Calculated properties

body-centered tetragonal In(101) on top of monoclinic NbAs2(10-1), fit 2 by r2SCAN+rVV10 → work of separation 1.19 J/m², shortest distance across 2.75 Å, contact potential -1.18 eV
Pt2Si on AlSb(001) by r2SCAN with HSE06 band edges (remark: this method failed a lab check: a barrier's change between two contacts on one III–V crystal; this method failed a lab check: a barrier's change between two nitrides or other such compounds on Si or Ge) → electron barrier 1.12 eV, hole barrier 0.451 eV